DFT results

Calculations on Ga3HgTi4 (space group I4/mmm, no. 139) (using the Ti4Cu3Hg cell parameters) with DFT (r2SCAN) yield a D(E) averaged from about 0.2 eV below to about 0.2 eV above EF of 0.630 states/eV per atom.